Computed values

* BaGe4O9 (space group P321): r2SCAN (remark: or more) hole mass in the heaviest direction 50 mₑ
* monoclinic Ga2S3 (space group Cc): r2SCAN hole mass in the heaviest direction 7.97 mₑ, holes' distance to the next band at their edge 0.55 eV, holes' least distance to the next band, among the states near their edge 0.50 eV, distance from the holes' edge to the other spin's 0.00 eV
* Ga2GeS (space group I-42d): r2SCAN hole mass in the heaviest direction 0.78 mₑ, holes' distance to the next band at their edge 0.10 eV, holes' least distance to the next band, among the states near their edge 0.01 eV, distance from the holes' edge to the other spin's 0.00 eV
* MgIn2Te4 (space group I-4): r2SCAN+rVV10 hole mass in the heaviest direction 0.78 mₑ, holes' distance to the next band at their edge 0.00 eV, holes' least distance to the next band, among the states near their edge 0.00 eV, distance from the holes' edge to the other spin's 0.00 eV
* Ba2(O2)F2 (space group C2/m): r2SCAN+rVV10 (remark: or more) hole mass in the heaviest direction 50 mₑ
* Y18Cu6TiSi5S42 (space group R3): r2SCAN hole mass in the heaviest direction 4.43 mₑ, holes' distance to the next band at their edge 0.20 eV, holes' least distance to the next band, among the states near their edge 0.00 eV, distance from the holes' edge to the other spin's 0.00 eV
* YAg3Te3 (space group R-3): r2SCAN+rVV10 hole mass in the heaviest direction 0.68 mₑ, holes' distance to the next band at their edge 0.00 eV, holes' least distance to the next band, among the states near their edge 0.00 eV, distance from the holes' edge to the other spin's 0.00 eV
* HfGeO4 (space group I41/a): r2SCAN hole mass in the heaviest direction 29.14 mₑ, holes' distance to the next band at their edge 0.00 eV, holes' least distance to the next band, among the states near their edge 0.00 eV, distance from the holes' edge to the other spin's 0.00 eV